Simulation summary

We ran G₀W₀@r²SCAN on MgAl2GeO6 (R3) and found that its offset of the lowest direct bandgap above the fundamental bandgap in one-shot GW before excitonic corrections is 0.04 eV.
When Rb₂NaGdCl₆ (I4/m) is calculated with r²SCAN, the volume per atom is 30.1 Å³ per atom.